Calculated properties

1. TlFeC3O4N (P213): r²SCAN mean Bader basin volume V_Bader of Tl 32.1 Å³, mean Bader basin volume V_Bader of Fe 11.1 Å³, mean Bader basin volume V_Bader of C 11.5 Å³, mean Bader basin volume V_Bader of O 19.2 Å³, mean Bader basin volume V_Bader of N 12.4 Å³
2. LaC2IO6 (C2/c, no. 15): r²SCAN mean Bader basin volume V_Bader of La 18.9 Å³, mean Bader basin volume V_Bader of C 2.9 Å³, mean Bader basin volume V_Bader of I 35.1 Å³, mean Bader basin volume V_Bader of O 15.3 Å³
3. Sr2HfTaO6 (Fm-3m, no. 225): r²SCAN mean Bader basin volume V_Bader of Sr 16.9 Å³, mean Bader basin volume V_Bader of Hf 9.9 Å³, mean Bader basin volume V_Bader of Ta 9.5 Å³, mean Bader basin volume V_Bader of O 13.7 Å³
4. Nb5Ge (Cmmm, no. 65): r²SCAN mean Bader basin volume V_Bader of Nb 17.1 Å³, mean Bader basin volume V_Bader of Ge 19.6 Å³
5. Mg5BiSb2 (Immm, no. 71): r2SCAN+rVV10 mean Bader basin volume V_Bader of Mg 8.6 Å³, mean Bader basin volume V_Bader of Bi 55.2 Å³, mean Bader basin volume V_Bader of Sb 51.4 Å³
6. Na2In2GeS6 (Cc): r2SCAN+rVV10 mean Bader basin volume V_Bader of Na 10.2 Å³, mean Bader basin volume V_Bader of In 18.2 Å³, mean Bader basin volume V_Bader of Ge 12.4 Å³, mean Bader basin volume V_Bader of S 34.1 Å³
7. KLiZnCl4 (P21/m, no. 11): r2SCAN+rVV10 mean Bader basin volume V_Bader of K 21.5 Å³, mean Bader basin volume V_Bader of Li 3.8 Å³, mean Bader basin volume V_Bader of Zn 12.1 Å³, mean Bader basin volume V_Bader of Cl 32.5 Å³
8. NbRh (P4/mmm, no. 123): r²SCAN mean Bader basin volume V_Bader of Nb 13.6 Å³, mean Bader basin volume V_Bader of Rh 17.7 Å³
9. C9H16O4 (C2/c, no. 15): r2SCAN+rVV10 mean Bader basin volume V_Bader of C 7.5 Å³, mean Bader basin volume V_Bader of H 5.8 Å³, mean Bader basin volume V_Bader of O 15.8 Å³
10. IrPtGe (F-43m, no. 216): r²SCAN mean Bader basin volume V_Bader of Ir 18.8 Å³, mean Bader basin volume V_Bader of Pt 18.8 Å³, mean Bader basin volume V_Bader of Ge 10.4 Å³
11. C13H8Cu2N2O5 (C2/c, no. 15): r2SCAN+rVV10 mean Bader basin volume V_Bader of N 13.0 Å³, mean Bader basin volume V_Bader of H 6.3 Å³, mean Bader basin volume V_Bader of Cu 12.5 Å³, mean Bader basin volume V_Bader of C 9.6 Å³, mean Bader basin volume V_Bader of O 17.3 Å³
12. RhPd12Pt3 (P4/mmm, no. 123): r²SCAN mean Bader basin volume V_Bader of Rh 14.8 Å³, mean Bader basin volume V_Bader of Pd 14.5 Å³, mean Bader basin volume V_Bader of Pt 16.9 Å³
13. CsCoOsP2 (I-4m2, no. 119): r²SCAN mean Bader basin volume V_Bader of Cs 32.9 Å³, mean Bader basin volume V_Bader of Co 12.1 Å³, mean Bader basin volume V_Bader of Os 19.3 Å³, mean Bader basin volume V_Bader of P 21.5 Å³
14. Y2Ni2Te (P-6m2, no. 187): r²SCAN mean Bader basin volume V_Bader of Y 16.2 Å³, mean Bader basin volume V_Bader of Ni 19.6 Å³, mean Bader basin volume V_Bader of Te 39.2 Å³
15. BaPb (Cmcm, no. 63): r²SCAN mean Bader basin volume V_Bader of Ba 33.5 Å³, mean Bader basin volume V_Bader of Pb 50.0 Å³
16. V3MoB4 (Pmm2): r²SCAN mean Bader basin volume V_Bader of V 8.9 Å³, mean Bader basin volume V_Bader of Mo 12.8 Å³, mean Bader basin volume V_Bader of B 8.8 Å³